Calculations on a Cl atom (in ClH2Si; bonded to Si) of reacted SiH2Cl2 (split into ClH2Si (on Si) and Cl (on Si)) on bare Si(100) slab with p(2×2) dimer buckling (adsorbate coverage of 0.85 per nm²) with r²SCAN ΔSCF on r²SCAN+rVV10 geometries (remark: not checked against measurements; other products may be lower) yield an EB(Cl 2p3/2) − EB(Cl 2p3/2, Cl bonded to Si in SiH2Cl2 gas) of -1.81 eV, an initial-state contribution to the Cl 2p3/2 core-level shift relative to Cl bonded to Si in gas-phase SiH2Cl2 of 0.12 eV and a screening contribution to the Cl 2p3/2 binding energy shift with respect to Cl bound to Si in gaseous SiH2Cl2 of -1.93 eV.
Calculations on a Cl atom (in AlCl2; bonded to Al; accepting 2 H bonds from O) of the adsorbed product of the step O-H* + AlCl3 → O-AlCl2* + HCl on amorphous SiO2 with 4.1 OH per nm² (coverage 0.69 per nm²) with r²SCAN ΔSCF on r²SCAN+rVV10 geometries (remark: not checked against measurements; one small patch, and a learned potential made the glass; the surface is metastable, as it has a lower form; the product may have lower forms) yield an EB(Cl 2p3/2) − EB(Cl 2p3/2, Cl bonded to Al in AlCl3 gas) of -0.97 eV, an initial-state contribution to the Cl 2p3/2 core-level shift relative to Cl bonded to Al in gas-phase AlCl3 of -0.26 eV and a screening contribution to the Cl 2p3/2 binding energy shift with respect to Cl bound to Al in gaseous AlCl3 of -0.71 eV.